First-principles data

crystal, symmetry, system, functional, remark, result
Hf9Ni11, I4/m, -, MACE-MPA-0 (machine-learned potential), -, volume 15.7 Å³ per atom
Ba2AgSbO6, I4/m, [001] axis strained uniaxially by -2.4%, DFT-HSE06, -, "energy relative to the unstrained cell 2.386 meV/atom; uniaxial stress, positive in tension -2.220 GPa"
AgC2N3, Pnma, "(001) biaxial strain, ε_∥ = +3%, ε_⊥ = 0", DFT-PBEsol, doubtful, electron effective mass 0.64 electron masses
CoPdGe2Si2, R-3m, -, MACE-MPA-0 (machine-learned potential), -, lowest optical phonon at the zone centre (negative if imaginary) 50.23 cm⁻¹